Compound	Symmetry	System	Method	Remark	Result
Hf3S5Te	Cm	sheet, 2 layers	PBE+D3(BJ)	doubtful	DOS near EF (about ±0.2 eV) 0.108 states/eV per atom
(110) fcc cobalt surface	-	8.7 Å thick layer	DFT (r2SCAN)	-	DOS near EF (about ±0.2 eV) 0.884 states/eV per atom; electron spin polarization in an energy window around EF -69.30 %; maximum local spin moment 2.073 μ_B
(110) AuCu2Al surface	Pmmm	6.6 Å thick layer	revPBE	-	DOS near EF (about ±0.2 eV) 0.358 states/eV per atom
(110) CsCl-type RhIn surface	Pm-3m	6.8 Å thick layer	DFT (PBEsol)	-	DOS near EF (about ±0.2 eV) 0.564 states/eV per atom